First-principles data

crystal & symmetry & case & method & remark & result \\
\hline
a-InGaZnO (In:Ga:Zn = 4:1:1) & - & In atom (neighbours O at 2.06, 2.11, 2.13, 2.23 and 2.25 Å; nearest metal In at 3.11 Å; 4.75 Å from the defect) at an O vacancy (charge +1; the missing O was bonded to 2 In and 1 Ga; nearest metals In at 1.5 Å, Ga at 2.6 Å, In at 2.7 Å, Zn at 3.2 Å and In at 4.7 Å) & HSE06 on r2SCAN geometries & a learned potential made the glass; this form is never the stable one in HSE06 & atomic s spin population ρs in the PAW sphere 0.001 electrons; p-orbital spin population in the atom's PAW sphere 0.001 electrons; atomic d spin population ρd within the PAW radius 0.000 electrons \\
SnCl4 adsorbed on amorphous SiO2 with 4.1 OH per nm² & - & coverage 0.69 per nm², intact & rev-vdW-DF2//r2SCAN+rVV10 & the same calculation in r2SCAN+rVV10 missed its lab check; one small patch, and a learned potential made the glass; the surface is metastable, as it has a lower form & energy of adsorption, negative when adsorption is favorable -0.60 eV \\
SiC & P63mc & N on C's site at the C core of the basal 90° Shockley partial, 4H polytype, Burgers vector 1/3⟨1-100⟩, line along ⟨11-20⟩, glide plane (0001), core structure: glide set, with the double-period reconstruction, one defect per 12.3 Å of line & dielectric-dependent r2SCAN hybrid on r2SCAN geometries & the same calculation in r2SCAN missed its lab check in Si & defect–dislocation interaction energy at defect charge q = +1, with attraction counted as positive 0.54 eV \\
gas-phase dissociation Sc(MeCp) → Sc + MeCp & - & - & CCSD(T)//ωB97X-D3(BJ) & not checked against measurements & 0 K bond dissociation energy 3.54 eV \\